{"formula": "AgZn3O4", "sg": "P42/mmc", "case": "bands: r2scan", "xc": "r2SCAN", "frontier d-electron bandwidth W [eV]": 1.00, "t_max (frontier d bands) [eV]": 0.167, "on-site energy spread within the frontier d manifold [eV]": 0.00}
{"formula": "Li2RuTaO6", "sg": "Pc", "case": "bands: r2scan", "xc": "r2SCAN", "frontier d-electron bandwidth W [eV]": 2.28, "t_max (frontier d bands) [eV]": 0.332, "electronic dimensionality from the connectivity of the dominant hopping integrals": 2, "on-site energy spread within the frontier d manifold [eV]": 0.23}
{"formula": "orthorhombic perovskite CaCrO₃", "case": "bands: r2scan", "xc": "r2SCAN", "frontier d-electron bandwidth W [eV]": 2.15, "t_max (frontier d bands) [eV]": 0.266, "on-site energy spread within the frontier d manifold [eV]": 0.14}